Simulation summary

CH3OH adsorbed on the Ni/Si-terminated NiSi(111) surface; rev-vdW-DF2 (remark: this method missed its lab check); adsorption energy (negative if bound): -0.84 eV; formation energy (against CH4(g), H2O(g) and H2(g)): 0.33 eV
HI adsorbate on a fluorinated α-Al2O3(0001) slab, 15.3 bridging F atoms/nm², molecular adsorption, coverage 0.73 nm⁻²; r2SCAN+rVV10 (remark: not checked against measurements); adsorption energy (negative if bound): -0.16 eV
Mo(NtBu)2(NMe2)2 adsorbed on 4H-SiC(0001), with one OH on each top Si atom, molecular adsorption, coverage 0.56 nm⁻²; ωB97M-V//r2SCAN+rVV10 (remark: not checked against measurements; an idealized termination); adsorption energy (negative if bound): -0.92 eV
SiH3(NMe2) adsorbed on bare TiN(100), molecular adsorption, coverage 0.86 nm⁻²; vdW-DF2 (remark: the same calculation in r2SCAN+rVV10 missed its lab check); adsorption energy (negative if bound): -0.89 eV
Al(CH3)3 on H-capped Si(110) (one H per top Si), molecular adsorption, coverage 0.80 nm⁻²; RPBE-D3//r2SCAN+rVV10 (remark: not checked against measurements; counts from the monomer, though the vapour can be largely dimers); adsorption energy (negative if bound): -0.41 eV
PH3 adsorbed on non-crystalline SiO2 after drying, with strained, exposed Si atoms and 1.4 free OH per square nanometre, molecular adsorption, coverage 0.69 nm⁻²; r2SCAN+rVV10 (remark: this method missed its lab check; one small patch, and a learned potential made the glass; the surface is metastable, as it has a lower form); adsorption energy (negative if bound): -0.65 eV
pyrrole adsorbed on amorphous HfO2 with 6.7 OH per nm², molecular adsorption, coverage 0.84 nm⁻²; rev-vdW-DF2//r2SCAN+rVV10 (remark: not checked against measurements; one small patch, and a learned potential made the glass); adsorption energy (negative if bound): -0.70 eV
SiMe2(NMe2)2 adsorbed on bare Ir(111), molecular adsorption, coverage 0.98 nm⁻²; vdW-DF2 (remark: the same calculation in r2SCAN+rVV10 missed its lab check); adsorption energy (negative if bound): -0.89 eV
AlMe3 adsorbed on amorphous Si3N4 with 4.3 F and 4.3 NH per nm², coverage 0.86 per nm², intact; CCSD(T)-corrected RPA+rSE//r2SCAN+rVV10 (remark: not checked against measurements; one small patch, and a learned potential made the glass; counts from the monomer, though the vapour can be largely dimers; the surface is metastable, as it has a lower form); adsorption energy (negative if bound): -0.99 eV
H2O(ads) on O-precovered Mo(110) with an O areal density of 15.2 × 10^14 cm⁻², in-plane cell area 1.12 nm²; optB88-vdW//rev-vdW-DF2 (remark: the same calculation in rev-vdW-DF2 missed its lab check on clean surfaces; the surface itself rearranges); adsorption energy (negative if bound): -0.94 eV; change in adsorption energy from the clean surface (positive if weaker): -0.25 eV
Al(CH3CH(CH2)CH3)2I adsorbed on Al-terminated Al3Ti(110); optB88-vdW//rev-vdW-DF2 (remark: the same calculation in rev-vdW-DF2 missed its lab check; some starts fell apart, so it may be short-lived); adsorption energy (negative if bound): -1.50 eV; formation energy (against Al(s), CH4(g), HI(g) and H2(g)): 2.39 eV
BF3 adsorbed at the bare (110) facet of NiAl, molecular adsorption, coverage 1.08 nm⁻²; r2SCAN+rVV10 (remark: this method missed its lab check); adsorption energy (negative if bound): -0.36 eV
SiHCl3 adsorbed on bare Rh(111), coverage 1.01 per nm², intact; rev-vdW-DF2 (remark: the same calculation in r2SCAN+rVV10 missed its lab check; at best metastable, as a reacted form is lower in r2SCAN+rVV10); adsorption energy (negative if bound): -0.54 eV
N(ads) on amorphous InGaZnO4, OH coverage 6.9 groups/nm², coverage of 0.86 nm⁻²; r2SCAN+rVV10 (remark: not checked against measurements; one small patch, and a learned potential made the glass; the surface is metastable, as it has a lower form; a bond of the surface opens); adsorption energy (negative if bound): -1.76 eV; adsorption energy (against half a free N2 molecule): 3.04 eV
H2O adsorbed on θ-TaN(0001), with a full layer of NH in the places of the next N, coverage 1.12 per nm², intact; vdW-DF2 (remark: not checked against measurements; an idealized termination); adsorption energy (negative if bound): -0.23 eV
SiH2F2 adsorbed on the Co/Si-terminated CoSi(100) surface; optB88-vdW//rev-vdW-DF2 (remark: the same calculation in rev-vdW-DF2 missed its lab check; some starts fell apart, so it may be short-lived); adsorption energy (negative if bound): -1.16 eV; formation energy (against HF(g), SiH4(g) and H2(g)): -3.74 eV
atomic N adsorbed on Ru(0001), with a quarter layer of O in hcp hollows (2×2), coverage of 0.99 nm⁻²; RPBE (remark: not checked against measurements); adsorption energy (negative if bound): -5.13 eV; adsorption energy (against half a free N2 molecule): -0.06 eV
CH3CHO adsorbed on Al/Co-terminated CoAl(110); rev-vdW-DF2 (remark: this method missed its lab check); adsorption energy (negative if bound): -1.52 eV; formation energy (against CH4(g), H2O(g) and H2(g)): 1.02 eV
SiMe3(OEt) adsorbed on bare Cu(111), molecular adsorption, coverage 0.67 nm⁻²; rev-vdW-DF2 (remark: the same calculation in r2SCAN+rVV10 missed its lab check); adsorption energy (negative if bound): -0.60 eV
WF6 adsorbed on bare rutile SnO2(110), coverage 0.78 per nm², intact; ωB97M-V//r2SCAN+rVV10 (remark: not checked against measurements; partly dissociated, with a bond stretched by over 18%; depends on the slab's thickness); adsorption energy (negative if bound): -1.71 eV
Ta(NMe2)5 adsorbed on bare bixbyite In2O3(111), molecular adsorption, coverage 0.56 nm⁻²; ωB97M-V//r2SCAN+rVV10 (remark: not checked against measurements; partly dissociated, with a bond stretched by over 18%); adsorption energy (negative if bound): -2.39 eV
AlMe3 adsorbed on fluorinated wurtzite ZnO(0001), with 5.6 bridging F per nm², molecular adsorption, coverage 0.92 nm⁻²; rev-vdW-DF2//r2SCAN+rVV10 (remark: not checked against measurements; the slab has an unscreened polarization field; counts from the monomer, though the vapour can be largely dimers; at best metastable, as a reacted form is lower in r2SCAN+rVV10; a bond of the surface opens); adsorption energy (negative if bound): -1.60 eV
HCl adsorbate on a free graphene layer, molecular adsorption, coverage 0.77 nm⁻²; r2SCAN+rVV10 (remark: not checked against measurements); adsorption energy (negative if bound): -0.16 eV
N2 adsorbed on hydroxylated hexagonal La2O3(0001), with 10.0 OH per nm², coverage 0.83 per nm², intact; HSE06-D3//r2SCAN+rVV10 (remark: not checked against measurements; one of several forms of this termination; the surface is metastable, as it has a lower form); adsorption energy (negative if bound): -0.21 eV